First-principles data

C3AsN3F8 (C2/c) / r2SCAN+rVV10 / shear modulus G: 6 GPa / elastic modulus: 15 GPa
Ba3Ag2S4 (C2/c, monoclinic) / r²SCAN / shear modulus G: 21 GPa / elastic modulus: 54 GPa
LaPdSbO6 (P312, trigonal) / r²SCAN / shear modulus G: 55 GPa / elastic modulus: 146 GPa
Cs2K5Au3 (Cmc2_1, orthorhombic) / r²SCAN / shear modulus G: 3 GPa / elastic modulus: 8 GPa
AlF3 (aluminum trifluoride) (Cmcm, orthorhombic) / r²SCAN / shear modulus G: 67 GPa / elastic modulus: 139 GPa
Zn2Fe3CrO8 (R-3m, rhombohedral) / r2SCAN+U / shear modulus G: 76 GPa / elastic modulus: 200 GPa
In2SbAs (P-4m2, tetragonal) / r2SCAN+rVV10 / shear modulus G: 25 GPa / elastic modulus: 64 GPa
YZrSn (I4/mmm, tetragonal) / r2SCAN+rVV10 / shear modulus G: 42 GPa / elastic modulus: 107 GPa
SbAsSe3 (P2_1/c, monoclinic) / r²SCAN / shear modulus G: 9 GPa / elastic modulus: 22 GPa
NiCu2 (P-3m1, trigonal) / PBEsol / shear modulus G: 76 GPa / elastic modulus: 201 GPa
Sc3Ga5 (Pnma) / r2SCAN+rVV10 / shear modulus G: 40 GPa / elastic modulus: 103 GPa
HfAu3 (Pmmn, orthorhombic) / r²SCAN / shear modulus G: 53 GPa / elastic modulus: 144 GPa